Computed values

crystal	symmetry	functional	number of electrons outside the atoms per formula unit
Ti5Co	P63/mmc	DFT (r2SCAN)	0.11
Zr7Bi	Fm-3m	DFT (r2SCAN)	0.02
Ba6AgGa2	Immm	DFT (r2SCAN)	0.25
Sc6ZrAl	Cmmm	DFT (r2SCAN)	0.11
Zr5Pt	P4/mmm	DFT (r2SCAN)	0.20
Y4PdIn	F-43m	DFT (r2SCAN)	0.21
Y6BiS4	Cmcm	DFT (r2SCAN)	0.20
Ca2Pd	I4/mcm	DFT (r2SCAN)	0.14